melt-quenched amorphous InGaZnO₄ (quench rate 3 K/ps), In atom (bonded to 6 O; 3.91 Å from the defect) at interstitial H (charge +1; as a hydroxyl; nearest metals Zn at 2.4 Å, In at 2.7 Å, Zn at 2.9 Å, Ga at 3.0 Å and Zn at 3.0 Å) | r2SCAN meta-GGA (remark: such values missed their lab check, which had only other elements; a learned potential made the glass; includes a lasting rearrangement of the glass) | C_Q (e²qQ/h) of ¹¹⁵In -114 MHz | quadrupole asymmetry parameter η 0.38